First-principles data

formula  system  method  remark  result
surface reaction H2O* → OH* + H* over Ir(111) in the presence of 3.1 adsorbed acac groups per nm²  1.61 nm² cell, acac: acetylacetonate  harmonic transition-state theory on r²SCAN+rVV10//rev-vdW-DF2  the same calculation in rev-vdW-DF2 missed its lab check on clean surfaces' barriers; the layer rearranges into a lower form than its reference; the layer has a lower arrangement that the search missed; the barrier may be too high, as the path starts above the reactants' lowest state; counts from the reactant's rearranged layer; the top may be too high, as its layer is in a higher form than the reactant's; the search may have missed a lower arrangement of the layer  log10 of the forward rate constant in s⁻¹ (200 °C) 3.6; log10 of the forward rate constant in s⁻¹ (300 °C) 5.3; log10 of the forward rate constant in s⁻¹ (400 °C) 6.5
reaction Mo(acac)3* + O* → Mo(acac)2* + CH3C(O)2CHC(CH3)O* on Mo(110) precovered with 6.8 O per nm²  1.75 nm² cell, acac: acetylacetonate  harmonic transition-state theory on RPBE//rev-vdW-DF2  a lower path, on which other bonds change too, may exist; may be too fast, as any rise to the separated fragments isn't counted  log10 of the forward rate constant in s⁻¹ (200 °C, per site at unit coverages) -2.9; log10 of the forward rate constant in s⁻¹ (300 °C, per site at unit coverages) -0.1; log10 of the forward rate constant in s⁻¹ (400 °C, per site at unit coverages) 1.9
the reaction CH3OH* → CH2OH* + H* on Rh(111) precovered with 1.9 (EtCp) per nm²  1.57 nm² cell  harmonic transition-state theory on rev-vdW-DF2  this method missed its lab check on clean surfaces' barriers  log10 of the forward rate constant in s⁻¹ (200 °C) 3.4; log10 of the forward rate constant in s⁻¹ (300 °C) 4.9; log10 of the forward rate constant in s⁻¹ (400 °C) 5.9; log10 of the backward rate constant in s⁻¹ (300 °C, per site at unit coverages) 5.2; log10 of the reaction probability per collision from the gas (300 °C, if the layer doesn't block it) -5.6